formula; system; method; remark; A_iso(¹⁷O) [MHz]; oxygen-17 principal hyperfine parameter A of smallest magnitude [MHz]; principal ¹⁷O hyperfine coupling constant of intermediate magnitude [MHz]; principal ¹⁷O HFCC (largest in magnitude) [MHz]
low-density amorphous InGaZnO4 (4.75 g/cm³); "O atom (neighbours Ga at 1.84 Å (which has 4 O), In at 2.17 Å (6 O), In at 2.19 Å (3 O); 2.91 Å from the defect) at an O vacancy holding one H (charge 0; as H on metal; the missing O was bonded to 2 In and 1 Zn; nearest metals In at 2.1 Å, Zn at 2.2 Å, In at 2.4 Å, Ga at 3.1 Å and Ga at 3.8 Å)"; r2SCAN; "not checked against measurements; a learned potential made the glass; it may ionize in a larger cell; this form is never the stable one in HSE06"; -121; -113; -113; -136